Calculated properties

Q: What does PBEsol give for the (11-20) surface of Cd5S2SeTe2 in R3m, no. 160 (4.3 Å film)?
A: The IP is 5.7 eV.

Q: What does PBEsol give for the (001) surface of nickel monosilicide in Pmmn, no. 59 (14.0 Å film)?
A: The surface formation energy is 2.1 J/m2.

Task: estimate the PBEsol result for Ga2AlIn3N6 in Cm, no. 8.
Answer: hole effective mass (harmonic mean over directions) 0.191 m0, G_VRH 71.40 GPa, Young's modulus E in the Hill approximation 186.0 GPa, maximum zone-centre vibrational frequency of the computational cell 691.1 cm⁻¹ and ΔE_mix vs. R3m InGaN2 and R3m InAlN2 -0.248 meV per atom

Q: What does WC give for GaAlY2O6 in R-3, no. 148 (remark: doubtful: it includes the strain energy of another functional's geometry)?
A: The ΔE_mix vs. R-3c YAlO3 and R-3c YGaO3 is 3.345 meV per atom.

Experiment gives TiSrBaO4 (phase not stated) a formation enthalpy of -2276.1 kJ/mol.
Task: estimate the r²SCAN result for TiSrBaO4 in I4mm, no. 107 (remark: doubtful: it includes the strain energy of another functional's geometry).
Answer: E_form -3.3 eV/atom

Task: estimate the r²SCAN result for an ultrathin sheet of LaCeTe6 in Amm2, no. 38 (1 layer).
Answer: WF 5.0 eV

Q: What does PBE give for the (001) surface of iridium(IV) oxide in P4_2/mnm, no. 136 (6.4 Å film)?
A: The surface formation energy is 2.2 J/m2.

Q: What does r2SCAN+D3(BJ) give for a neutral Se vacancy defect (Vac_Se) in SnZrS3Se in P3m1, no. 156 (24-atom cell)?
A: The average outward relaxation of the first-neighbor shell around the defect is 0.072 angstrom and the maximum host-atom displacement is 0.073 angstrom.

Q: What does r²SCAN give for H5As2PO10 in P-1, no. 2 (remark: doubtful: it includes the strain energy of another functional's geometry)?
A: The ΔE_mix vs. P-1 H5As3O10 and P-1 H5P3O10 is 52.81 meV per atom.

Task: estimate the optB88-vdW result for NbRu2Al in Fm-3m.
Answer: density of states N(E) averaged over approximately E_F ± 0.2 eV 0.080 states/eV per atom

Task: estimate the PBEsol result for a neutral Si-on-Mg antisite (site 2 of 2) in Mg2SnSiO6 in R3 (40-atom cell, from the pure elements).
Answer: E_f 4.7 eV

Q: What does LDA give for WSSe in P-3m1, no. 164?
A: The hole effective mass (harmonic mean over directions) is 0.760 m0.

Task: estimate the PBEsol result for an ultrathin sheet of In6Se5S (remark: doubtful).
Answer: IP 6.1 eV

Q: What does r²SCAN give for a Se dopant on a P site (Se_P) (site 1 of 3) in Al4P3As in Pm, no. 6 (1 in 12)?
A: The unit-cell parameter a is 6.413 angstrom, the lattice parameter b is 3.908 angstrom, the lattice parameter c is 6.777 angstrom, the doped-site bond distance d_avg, averaged over the 4 nearest neighbours is 2.543 angstrom and the relative change in mean atomic volume is 0.822 %.

Q: What does PET-OMat-S (machine-learned potential) give for a neutral Si vacancy defect (Vac_Si) (site 4 of 5) in Ge7Si5 in Cm, no. 8 (36-atom cell, Ge-rich)?
A: The E_f is 2.6 eV.

Q: What does HSE06 give for the (001) surface of ZnMg2O3 in Immm, no. 71 (9.1 Å film)?
A: The IP is 5.4 eV.

Q: What does PBEsol give for RbCs2 in Fmmm, no. 69 (remark: doubtful)?
A: The density of states N(E) averaged over approximately E_F ± 0.2 eV is 1.070 states/eV per atom.

Q: What does WC give for the (001) surface of ditantalum carbide in Pbcn, no. 60 (8.1 Å film) (remark: doubtful: it includes the strain energy of another functional's geometry)?
A: The surface formation energy is 4.1 J/m2.

Q: What does r²SCAN give for Pb2Si3Ge5 in C2, no. 5?
A: The density ρ is 5.780 g cm⁻³, the mean NN distance is 2.467 angstrom, the unit-cell parameter a is 12.96 angstrom, the lattice parameter b is 5.843 angstrom, the lattice parameter c is 9.170 angstrom and the interaxial angle β in the conventional cell is 134.5 deg.

Task: estimate the PBEsol result for the (001) surface of Ni2Pt in Immm, no. 71 (11.6 Å film).
Answer: mean NN distance 2.501 angstrom, distance between the top and bottom atomic planes of the slab 10.05 angstrom and shortest interatomic distance 2.484 angstrom

Q: What does r2SCAN+D3(BJ) give for Ga2TeS in R3m, no. 160?
A: The atomic volume is 26 Å^3/atom.

Q: What does r²SCAN give for a Se dopant on a N site (Se_N) (site 2 of 4) in AlGa5N4As2 in P3m1, no. 156 (1 in 12)?
A: The substitutional energy is 0.4 eV.

Q: What does PBEsol give for the (111) surface of beta-plumbous fluoride (6.8 Å film)?
A: The mean NN distance is 2.410 angstrom, the distance between the top and bottom atomic planes of the slab is 4.623 angstrom and the shortest interatomic distance is 2.370 angstrom.

Task: estimate the MACE-MPA-0 (machine-learned potential) result for a neutral Se vacancy defect (Vac_Se) in Pb2SeTe in R-3m, no. 166 (28-atom cell, from the pure elements).
Answer: E_f 1.8 eV